Simulation summary

At the transition-state theory on optB88-vdW//r²SCAN+rVV10 level, the reaction Hf(NMe2)4 → HfC8H24N4(H)* (in which the surface's O-H bond parts, with what it took from the surface in brackets; Hf(NMe2)4 = tetrakis(dimethylamido)hafnium) at a full inhibitor layer of aniline (bound by aniline + OH* → C6H6N* + H2O; 4.2 per nm²) on a-HfO$_2$ (6.7 OH/nm²) (in-plane cell area 1.19 nm², pressure of the gas 10 Pa) (remark: not checked against measurements; a product has no bond to the surface, and might desorb; one patch of a glass that a learned potential made; with estimated vibrations) shows a lg(k$_{rev}$/s⁻¹), T = 250 °C of 3.3.

According to transition-state theory on optB88-vdW//r²SCAN+rVV10, the reaction Hf(NMe2)4 → C8H23HfN4* + H* (by C-H scission, on the surface's metal atoms; Hf(NMe2)4 = tetrakis(dimethylamido)hafnium) at a full inhibitor layer of pyridine (bound by pyridine → C5H4N* + ½ H2; 4.5 per nm²), less one molecule per cell, on pristine (100) surface of TiN (in-plane cell area 1.78 nm², pressure of the gas 10 Pa) (remark: not checked against measurements; a higher saddle may lie on the way; with estimated vibrations) has a lg(k$_{rev}$/s⁻¹), T = 250 °C of 11.6 and a log10 γ (γ = reaction probability per collision) at 250 °C of -25.5.

According to transition-state theory on rev-vdW-DF2//r²SCAN+rVV10, the reaction HfCp(NMe2)3 → C11H22HfN3* + H* (by C-H scission; HfCp(NMe2)3 = (cyclopentadienyl)tris(dimethylamido)hafnium) at a full inhibitor layer of C6H6 (bound by C6H6 → C6H6*; 2.5 per nm²) on bare Ru(0001) (1.57 nm² cell, gas at 10 Pa) (remark: not checked against measurements; includes a rearrangement of the surface; the inhibitors move aside, over an unknown barrier; with estimated vibrations) has a lg(k$_{rev}$/s⁻¹), T = 250 °C of 6.3.

According to transition-state theory on r²SCAN+rVV10, the reaction MoCl5 → MoCl5* (between the inhibitors) at a full inhibitor layer of iodoethane (bound by EtI → C2H4* + I* + ½ H2; 2.7 per nm²) on bare W(110) slab (in-plane cell area 1.48 nm², pressure of the gas 10 Pa) (remark: not checked against measurements; from a constrained structure, not a true saddle; the inhibitors move aside, over an unknown barrier; the top may be a constrained point on the way into the layer; with estimated vibrations) has a lg(k$_{rev}$/s⁻¹), T = 400 °C of 6.5.

According to transition-state theory on rev-vdW-DF2//r²SCAN+rVV10, the reaction nPrCOOH → C4H7O* + O* + H* (in which further bonds part too; nPrCOOH = butanoic acid) on bare Mo(110) slab (in-plane cell area 1.12 nm², pressure of the gas 10 Pa) (remark: this method missed its lab check on sticking probabilities; other bonds change too) has a lg(k$_{rev}$/s⁻¹), T = 250 °C of -15.1.

According to transition-state theory on optB88-vdW//r²SCAN+rVV10, the reaction C7H5O2* + H* → PhCOOH at a full inhibitor layer of benzoic acid (bound by PhCOOH + NH2* → C7H5O2* + NH3; 4.3 per nm²) on a-Si$_3$N$_4$ surface bearing 4.3 NH$_2$ groups and 4.3 NH groups per nm² (1.16 nm² supercell) (remark: r2SCAN+rVV10 missed its lab check on layers' densities and losses; its edge-sharing tetrahedra may be unusually reactive; one patch of a glass that a learned potential made; other bonds change too; the saddle may be that of another motion; the slab has a lower form) has a lg(k$_{rev}$/s⁻¹), T = 250 °C of 12.1.

According to transition-state theory on HSE06-D3(BJ)//r²SCAN+rVV10, the reaction [C11H19O2]* + RuO4 → [C11H19O2]O2RuO2* at a full inhibitor layer of 2,2,6,6-tetramethyl-3,5-heptanedione (enol) (bound by Hthd + OH* → C11H19O2* + H2O; 1.4 per nm²), less one molecule per cell, on amorphous SiO2 with 4.1 OH per nm² (1.45 nm² cell, gas at 10 Pa) (remark: not checked against measurements; an unconfirmed saddle; one patch of a glass that a learned potential made; other bonds change too; the slab has a lower form; with estimated vibrations) has a lg(k$_{rev}$/s⁻¹), T = 250 °C of -6.5.

At the transition-state theory on r²SCAN+rVV10 level, the reaction O-H* + B2H6 → O-B2H5* + H2 on amorphous Al2O3 with 7.2 OH per nm² (1.11 nm² cell, gas at 10 Pa) (remark: this method missed its lab check on sticking probabilities; a higher saddle may lie on the way; one patch of a glass that a learned potential made; other bonds change too; the slab has a lower form) shows a lg(k$_{rev}$/s⁻¹), T = 250 °C of 0.5 and a log10 γ (γ = reaction probability per collision) at 250 °C of -6.0.

At the transition-state theory on r²SCAN+rVV10 level, the reaction Hf(NMe2)4 → C8H23HfN4* + H* (by C-H scission; Hf(NMe2)4 = tetrakis(dimethylamido)hafnium) at a full inhibitor layer of butyl(dimethylamino)dimethylsilane (bound by SiMe2(nBu)(NMe2) → SiC8H20N* + ½ H2; 1.3 per nm²), less one molecule per cell, on bare Cu(111) (1.48 nm² cell, gas at 10 Pa) (remark: not checked against measurements; no path to this product was searched; with estimated vibrations) shows a lg(k$_{rev}$/s⁻¹), T = 250 °C of 6.3.